First-principles data

At the r2SCAN meta-GGA level, Mn-for-Mo substitution at the (112)[11̄0] symmetric tilt grain boundary in MoSi₂ with the C11b structure (Mo-site substitution at the loosest site, GB area per solute 0.82 nm²) (remark: not checked against measurements) shows an energy of the segregated solute minus that of the solute on a substitutional site in bulk MoSi₂ of 0.07 eV.